crystal	symmetry	method	remark	energy relative to the R-3m phase [meV atom⁻¹]
TlInS2	I4/mcm	LDA	doubtful: it includes the strain energy of another functional's geometry	38.58